DFT results

Q: What does r2SCAN+rVV10 give for a Ni₅Ge₃(100)/Xe(110) junction?
A: The shortest distance across is 3.38 Å and the interface dipole is 0.358 eV.

Task: estimate the r2SCAN+rVV10 result for Fm-3m Au(110) on Fd-3m Ca2Nb2O7(110).
Answer: shortest distance across 2.23 Å and interface dipole 0.499 eV

Q: What does r2SCAN+rVV10 give for a Co₂MnSn(110)/AlAs(110) junction?
A: The shortest distance across is 2.34 Å and the interface dipole is 0.344 eV.

Q: What does r2SCAN+rVV10 give for a Mo₅Si₃(110)/Ba₂ZnSb₂(010) junction?
A: The shortest distance across is 2.81 Å and the interface dipole is 2.08 eV.

Q: What does r2SCAN+rVV10 give for P4/nmm CuMnAs(110) on P-3m1 CaO2H2(0001)?
A: The shortest distance across is 2.22 Å and the interface dipole is 2.26 eV.

Q: What does r2SCAN+rVV10 give for Pm-3m YMg(100) on R-3m Sb2Te3(0001), fit 2?
A: The shortest distance across is 2.86 Å and the interface dipole is -1.51 eV.

Q: What does r2SCAN+rVV10 give for I41/amd YSi2(001) on Fm-3m CaS(100)?
A: The shortest distance across is 2.82 Å and the interface dipole is 1.68 eV.

Q: What does r2SCAN+rVV10 give for an In(101)/KInTe₂(100) junction?
A: The shortest distance across is 3.20 Å and the interface dipole is -0.164 eV.

Q: What does r2SCAN+rVV10 give for P4/mmm MnPt(110) on P63mc CdS(10-10)?
A: The shortest distance across is 2.36 Å and the interface dipole is -0.354 eV.

Task: estimate the r2SCAN+rVV10 result for a Nb₂Se(001)/rhombohedral Al₂O₃(011̄2) junction.
Answer: shortest distance across 2.26 Å and interface dipole 0.0976 eV

Q: What does r2SCAN+rVV10 give for a TaN(101̄0) (P6̄2m)/InGaZnO₄(112̄0) junction?
A: The shortest distance across is 1.97 Å and the interface dipole is 0.772 eV.

Q: What does r2SCAN+rVV10 give for an Au(110)/CdGeAs₂(110) junction?
A: The shortest distance across is 2.48 Å and the interface dipole is 0.370 eV.

Q: What does r2SCAN+rVV10 give for an YSi(111)/Si(110) junction?
A: The shortest distance across is 2.42 Å and the interface dipole is -1.50 eV.

Q: What does r2SCAN+rVV10 give for a Cu₃Sn(100)/WSe₂(0001) junction?
A: The shortest distance across is 2.72 Å and the interface dipole is 0.491 eV.

Task: estimate the r2SCAN+rVV10 result for Fm-3m Ca(110) on Pnnm RuSb2(110).
Answer: shortest distance across 2.74 Å and interface dipole -1.56 eV

Task: estimate the r2SCAN+rVV10 result for a Li₂O(111)/Si(111) junction, lattice match 2.
Answer: shortest distance across 1.70 Å

Task: estimate the r2SCAN+rVV10 result for a HfB₂(101̄1)/AcOBr(001) junction.
Answer: shortest distance across 3.04 Å and interface dipole 0.666 eV

Task: estimate the r2SCAN+rVV10 result for a GaSb(110)/Cu₂O(110) junction, lattice match 2.
Answer: shortest distance across 1.95 Å

Q: What does r2SCAN+rVV10 give for a TiSi(001)/TiO₂(110) (P4₂/mnm) junction?
A: The shortest distance across is 1.87 Å and the interface dipole is -1.12 eV.

Task: estimate the r2SCAN+rVV10 result for an IrO₂(100)/rhombohedral BaTiO₃(112̄0) junction.
Answer: shortest distance across 1.95 Å and interface dipole 1.82 eV

Task: estimate the r2SCAN+rVV10 result for Pm-3n V3Si(100) on Cmce Ba5Sb4(001), fit 2.
Answer: shortest distance across 2.63 Å and interface dipole 1.96 eV

Q: What does r2SCAN+rVV10 give for P4/mmm BaNb7O9(001) on P42/mnm TiO2(100)?
A: The shortest distance across is 2.73 Å and the interface dipole is -4.13 eV.

Task: estimate the r2SCAN+rVV10 result for a PtIn₂(110)/Bi₂Al₄O₉(010) junction.
Answer: shortest distance across 2.25 Å and interface dipole 0.883 eV

Q: What does r2SCAN+rVV10 give for a MgPd(110)/CdTe(110) junction?
A: The shortest distance across is 2.69 Å and the interface dipole is -0.374 eV.